According to B2GP-PLYP-D3(BJ)//ωB97X-D3(BJ), the gas-phase DI channel e⁻ + SiHFI → 2e⁻ + SiHI⁺ + F (remark: not checked against measurements) has a minimum energy thermochemically required for the reaction at 0 K of 13.71 eV.
According to r2SCAN on PBEsol geometries, randomly placed interstitial O atoms in TiSi2 (space group Cmcm) (6.1 per 100 lattice sites) has a DOS at EF of 0.32 states/(eV atom).
At the HSE06 hybrid DFT level, vacant O site in amorphous In–Ga oxide (In:Ga = 1:2) (mean for 6 oxygen sites, each surrounded by 3 Ga) (remark: a learned potential made the glass; probably too shallow; leaves out levels buried in the valence band; some of its traps are shallow in r2SCAN, and may ionise in a larger cell) shows an occupied defect Kohn–Sham eigenvalue relative to the CBM, charge 0 of -1.88 eV.
At the r2SCAN+rVV10//rev-vdW-DF2 level, the decomposition of chemisorbed or physisorbed CH3C(CH3)NH to surface-bound CH3C(CH3)N and H on N/Ti-terminated TiN(100) (remark: the same calculation in rev-vdW-DF2 missed its lab check) shows an energy barrier for the surface reaction from the adsorbed initial state of 1.11 eV and a transition-state energy referenced to the vapor-phase reactant of -0.04 eV.